First-principles data

1. H2Se adsorbed on hydroxylated monoclinic HfO2(-111), with 2.3 terminal OH and 2.3 bridging OH per nm², coverage 0.76 per nm², intact: r²SCAN+rVV10 (remark: at best metastable, as a reacted form is lower in r2SCAN+rVV10) closest bonding distance of adsorbate Se to surface Hf 3.03 Å, largest change in Se–H bond distance upon adsorption 0.011 Å